DFT results

[r²SCAN] Ba₄Tb₈Rh₁₄Ir₉ (space group P2/m): mean atomic volume = 18.9 Å³/atom
[r²SCAN] Zr30Ag5In12Ga (space group I422): mean atomic volume = 22.1 Å³/atom